A complex of a zirconium-for-hafnium substitution and an yttrium-for-hafnium substitution in monoclinic hafnium dioxide (space group P2_1/c, #14) (charge 0, spin 1/2, about C1 symmetry) was studied in DD-PBE0 on HSE06 geometries, where its net spin on all the Hf atoms equals -0.03 electrons, its net spin on all the O atoms equals 1.04 electrons, its net spin on all the Y atoms equals 0.00 electrons and its net spin on all the Zr atoms equals 0.00 electrons.